Formula & Space group & Functional & Heat of formation [eV per atom] \\
\hline
MgInN & I-4m2, no. 119 & r2SCAN & -0.4 \\
InNbO3 & P-1, no. 2 & r2SCAN & -2.3 \\
YHf3N5 & Cm, no. 8 & r2SCAN & -1.9 \\
CaTiVCoCu & P4/nmm, no. 129 & r2SCAN & 0.0 \\
Sc3B & Pnma, no. 62 & r2SCAN & -0.2 \\
Cu3VO3 & P-3, no. 147 & r2SCAN+U & -1.2 \\
CuTiO3 & P-1, no. 2 & r2SCAN+U & -2.3 \\
Ti4Mn4N & Pmna, no. 53 & r2SCAN & -0.5 \\